First-principles data

CH$_{3}$CHOH on the (110) surface of molybdenum precovered with 4.5 N(CH$_{3}$)$_{2}$ species per nm² (1.12 nm² of surface per periodic cell) was studied in rev-vdW-DF2 (remark: the layer rearranges into a higher form than its reference, and a lower one may exist), where its O-H bond length within the adsorbate equals 0.98 Å.